DFT results

Within HSE06, the tetragonal P42/nmc phase of HfO₂ in which aluminum replaces 6.25% of the cations, filling consecutive cation planes normal to the polar phase's b axis one at a time, and 1.56% of the oxygen atoms are removed for charge balance (unstrained Hf₃₀Al₂O₆₃ supercell) (remark: not checked against measurements; the tetragonal cell is distorted, and is tetragonal only on average; the cell is held, and may deform if free) is found to have an orientationally averaged ε_∞ of 4.34.